Compound, Space group, Case, Method, Remark, Result
Zr₂VAl₃, "R3̄m, no. 166", "Si(Al), 1-in-12 replacement", r²SCAN, -, DOS within ~0.4 eV of E_F 0.806 states/eV per atom
Li₂AlPt₃Pd₆, "C2/m, no. 12", -, HSE, -, DOS within ~0.4 eV of E_F 0.571 states/eV per atom; enthalpy of mixing ΔH_mix from the P4/mmm end members LiPtPd₂ and AlPtPd₂ 3.628 meV atom⁻¹
Nb₂WSi₆, "C222, no. 21", -, r²SCAN, -, DOS within ~0.4 eV of E_F 0.282 states/eV per atom
MgScGa, P31m, "neutral Ga vacancy (next to 6 Mg and 3 Sc), 27-atom cell", LDA, -, DOS within ~0.4 eV of E_F 0.535 states/eV per atom
ZrNbFe₂Co₂, "Imm2, no. 44", -, BLYP, -, DOS within ~0.4 eV of E_F 1.219 states/eV per atom; spin polarization ratio near the Fermi energy -11.56 %; largest local spin magnetic moment μ_spin 1.418 μ_B
L12 Pt₃In, "Pm3̄m, no. 221", "Sb(Pt), 1-in-24 replacement", HSE12s, -, DOS within ~0.4 eV of E_F 0.361 states/eV per atom
Hf₃GaC, "Cmcm, no. 63", "Mn(Hf) (14-fold site), dopant: Mn, 16.7%", r²SCAN, -, DOS within ~0.4 eV of E_F 0.477 states/eV per atom; spin polarization ratio near the Fermi energy -15.09 %; net spin magnetic moment per cell 2.454 μ_B; largest local spin magnetic moment μ_spin 3.175 μ_B
HfZrIr₆B, "F4̄3m, no. 216", -, sX-LDA, -, DOS within ~0.4 eV of E_F 0.377 states/eV per atom
Ta₂Se, "P4/nmm, no. 129", "Ir(Ta) (13-fold site), 1-in-16 replacement", r2SCAN+rVV10+SOC, -, DOS within ~0.4 eV of E_F 0.504 states/eV per atom
Lu₂HfIn₅, "Cmmm, no. 65", -, optB88-vdW, -, DOS within ~0.4 eV of E_F 0.637 states/eV per atom
Mo₃Ru₅, "P6̄m2, no. 187", "Fe(Mo) (site 2 of 2), dopant: Fe, 16.7%", WC, -, DOS within ~0.4 eV of E_F 0.987 states/eV per atom
NbFePd₁₄, "P4/mmm, no. 123", "Vac(Pd)[0] (site 3 of 5), calculated in a cell of 32 atoms", HSE12s, "doubtful: the cells may be in different spin or electronic states, so their differences needn't come from the stated change", DOS within ~0.4 eV of E_F 0.529 states/eV per atom; spin polarization ratio near the Fermi energy -21.92 %; net spin magnetic moment per cell 9.45 μ_B; largest local spin magnetic moment μ_spin 3.774 μ_B
Pd₁₂Ag₃Cu, "P4/mmm, no. 123", -, GGA-PBEsol, -, DOS within ~0.4 eV of E_F 0.976 states/eV per atom
RhIn₂S₄, "Imma, no. 74", -, MS-B86bl, -, DOS within ~0.4 eV of E_F 0.248 states/eV per atom
PdIn2, I4/mcm, -, LAK, -, DOS within ~0.4 eV of E_F 0.396 states/eV per atom
CaZnIn, "P31m, no. 157", "Ag(Zn), 1-in-9 replacement", r2SCAN+rVV10, -, DOS within ~0.4 eV of E_F 0.551 states/eV per atom
HfTa2Si2, P4/mbm, -, HISS, -, DOS within ~0.4 eV of E_F 0.189 states/eV per atom
PtAu₂Cu₃, "C2/m, no. 12", "Vac(Cu)[0] (next to 6 Au, 4 Cu and 2 Pt), calculated in a cell of 36 atoms", GGA-PBEsol, -, DOS within ~0.4 eV of E_F 0.330 states/eV per atom
La₆In₂O, "Fm3̄m, no. 225", "Vac(In)[0], calculated in a cell of 36 atoms", HSEsol, -, DOS within ~0.4 eV of E_F 0.789 states/eV per atom
HfZrPd₁₂In₂, "I4/mmm, no. 139", -, AM05, -, DOS within ~0.4 eV of E_F 0.469 states/eV per atom
Cd₅Pb₃S₂Se₂Te₄, "Fmmm, no. 69", -, LDA, -, DOS within ~0.4 eV of E_F 0.218 states/eV per atom
RhCo₂Ni₃Al₆, "Amm2, no. 38", "Co(Al)[0] (next to 6 Al, 4 Co, 2 Ni and 2 Rh), calculated in a cell of 24 atoms", BEEF-vdW, -, DOS within ~0.4 eV of E_F 0.588 states/eV per atom; spin polarization ratio near the Fermi energy -20.07 %; net spin magnetic moment per cell 4.52 μ_B; largest local spin magnetic moment μ_spin 1.694 μ_B
RuPtNi₂Al₂, "P4mm, no. 99", "Pt(Al)[0] (8-fold site), calculated in a cell of 24 atoms", HISS, -, DOS within ~0.4 eV of E_F 0.482 states/eV per atom
Hf2IrSi2, C2/m, "Zn substituting for Si, 1 in 12", SOGGA, -, DOS within ~0.4 eV of E_F 0.347 states/eV per atom